We ran DFT (PBEsol) on Ga6ZnMg5 (Immm, No. 71) and found that its bulk modulus is 54 GPa.
When Se substituting for Br in Sn3Br2I4 (P-3m1) (25% Se) is calculated with hybrid DFT (HSE06), the calculated largest energy gap near the Fermi level is 0.953 eV, the calculated HOMO-LUMO energy gap ΔEHL is 0.143 eV and the maximum spin magnetic moment on a single atom is 0.384 μB.
When HgAg2GeSOTe2 (P1, No. 1) is calculated with DFT (PBEsol), the polycrystalline shear modulus in the Voigt-Reuss-Hill approximation is 10.17 GPa, the E_VRH is 28.63 GPa, the highest Gamma-point phonon wavenumber of the calculated cell is 631.3 cm^-1, the ν_VRH is 0.408, the polycrystalline longitudinal sound velocity is 3.029 km s⁻¹ and the speed of sound (shear waves, polycrystal) is 1.195 km s⁻¹.
We ran DFT (PBEsol) on a substitutional gallium impurity at the zinc site in Zn2HfMg (Fm-3m, No. 225) (on 1 of 16 sublattice sites) and found that its electronic density of states near the Fermi level (within about 0.4 eV) is 0.378 states/eV per atom.
We ran r²SCAN+rVV10 on the (100) facet of AlCo3Ti2 (Cmmm, No. 65) (thickness t = 8.2 Å) (remark: doubtful) and found that its magnetization M is 0.23 Bohr magnetons per atom.
We ran optB88-vdW on Nb2TiSi5Ge (C2, No. 5) (remark: doubtful: it includes the strain energy of another functional's geometry) and found that its E_mix (ref. TiNb2Ge6 and TiNb2Si6, both C222) is 11.98 meV/atom.
When Y2RuAgC (P4/mmm) is calculated with HSE03, the electronic density of states near the Fermi level (within about 0.4 eV) is 0.396 states/eV per atom.
We ran DFT (r2SCAN) on AuPt4Sc (F-43m, No. 216) and found that its volume is 17.1 Å³ per atom.
When a substitutional copper impurity at the palladium site (site 4 of 4) in Pd3Ta (P21/m, No. 11) (on 1 of 24 sublattice sites) is calculated with DFT (r2SCAN), the lattice parameter a is 4.857 angstrom, the lattice constant b is 5.470 angstrom, the unit-cell parameter c is 9.270 angstrom, the mean dopant–neighbour distance over the 12 closest atoms is 2.754 angstrom and the volume change per atom is -0.480 %.
We ran DFT-LDA on a neutral Sb-on-As antisite (site 3 of 3) in Ga7P3As3Sb (Cm) (42-atom cell, from the pure elements) (remark: doubtful: it includes the strain energy of another functional's geometry) and found that its E_form is 0.61 eV.
When the neutral sulfur vacancy in ordered PdTeSe0.5S0.5 (P21, No. 4) (24-atom supercell, elemental reference states) is calculated with r²SCAN+rVV10, the E_form is 2.17 eV.
When a 2D sheet of Ag2TeI6 is calculated with DFT (r2SCAN), the electron affinity is 4.37 eV.
We ran WC on the (100) surface of La5AuSn2 (Pbam) (12.1 Å film) and found that its E_vac − EF is 1.59 eV.
When the (11-20) surface of BaIr (R-3m) (6.5 Å film) is calculated with PET-OMat-S (machine-learned potential), the surface energy is 0.61 J/m2.
We ran DFT (r2SCAN) on a substitutional magnesium impurity at the manganese site (site 2 of 4) in Mn13Si3 (Pm-3m, No. 221) (on 1 of 26 sublattice sites) (remark: doubtful: the cells may be in different spin or electronic states, so their differences needn't come from the stated change) and found that its electronic density of states near the Fermi level (within about 0.4 eV) is 0.744 states/eV per atom, its electron spin polarization in an energy window around EF is -47.67 %, its total spin magnetic moment of the cell is 23.59 μB and its maximum spin magnetic moment on a single atom is 3.551 μB.
We ran hybrid DFT (HSE06) on the (11-20) surface of FeIr2 (P-3m1) (4.0 Å film) and found that its magnetization M is 0.97 Bohr magnetons per atom.